Simulation summary

With r2SCAN, we obtain for a Mg–vacancy defect pair (Mg_{Ga}–v_{As}) in zinc-blende GaAs [No. 216] (charge 0) a QTAIM charge of a single As atom 4.7 Å away from the defect centre of -0.66 e and a 2-atom average of the As net atomic charge (Bader) at 4.8 Å from the defect center of -0.65 e.
With r2SCAN, we obtain for a S–Zn defect pair (S_{As}–Zn_{Ga}) in CuAu-I ordered In0.5Ga0.5As (In and Ga in alternate (001) planes (the real alloy is mostly random), charge 0, atom: As with 1 Ga at 2.46 Å, 1 Zn at 2.46 Å and 2 In at 2.60 Å, 2.5 Å from the defect) a net Bader charge on As in the ground state of -0.71 e and a defect-induced change in the Bader charge on arsenic of -0.02 e.
Calculations on an As atom (bonded to 3 H, and to In of the surface) of intact adsorbed AsH3 on pristine InP(110) (coverage 0.68 per nm²) with r2SCAN on r2SCAN+rVV10 geometries yield a net Bader charge of the arsenic atom in the ground state of 0.68 e, a Q_Bader of As (final state, incl. core-hole charge) of 0.46 e and an extra electrons in the adsorbate's Bader volumes with the core hole relative to the ground state (overestimate of charge transfer) of 0.31.
With r2SCAN on r2SCAN+rVV10 geometries, we obtain for an As atom (bonded to 3 C, and to Cu of the surface) of intact adsorbed AsMe3 on bare Cu(111) (coverage 1.14 per nm²) a net Bader charge of the arsenic atom in the ground state of 0.90 e, a Q_Bader of As (final state, incl. core-hole charge) of 0.58 e and an extra electrons in the adsorbate's Bader volumes with the core hole relative to the ground state (overestimate of charge transfer) of 0.62.